Computed values

formula; space group; method; result
hexagonal NaAuI2; P63/mmc, no. 194; DFT (r2SCAN); total (electronic + ionic) dielectric constant 5
cubic SrBa; Pm-3m, no. 221; DFT-LDA; "electronic density of states near the Fermi level (within about 0.2 eV) 1.259 states/eV per atom; mean carrier speed at the Fermi energy 3.020 10⁵ m/s; Drude plasma energy ħω_p averaged over directions 2.967 eV; directionally averaged resistivity–mean free path product 26.94 10⁻¹⁶ Ω m²"